DFT results

compound & space group & method & remark & formation enthalpy [eV/atom] \\
\hline
ScBi$_{2}$S$_{4}$Br & C2/m, #12 & DFT-LDA & doubtful: it includes the strain energy of another functional's geometry & -1.05 \\
Pt$_{3}$AuZn$_{4}$ intermetallic & P4/mmm, #123 & PET-MAD-S 1.6 (machine-learned potential) & - & -0.55 \\
Rb$_{2}$TaSCl$_{5}$ & I4mm, #107 & PET-OMAD-S (machine-learned potential) & - & -1.63 \\
K$_{2}$SrCdBiSb & I2$_{1}$2$_{1}$2$_{1}$, #24 & SevenNet-l3i5 (machine-learned potential) & - & -0.59 \\
Au$_{3}$Ag$_{3}$Sn$_{2}$ intermetallic & P-6m2, #187 & AM05 & - & -0.08 \\
BaAl$_{2}$ intermetallic & Fd-3m, #227 & OFR2 & - & -0.27 \\
AlSiCN & P3m1 & PBEsol+D3 & doubtful: it includes the strain energy of another functional's geometry & -0.95 \\
TiGaSb & P4/nmm & DFT (PBEsol) & - & -0.38 \\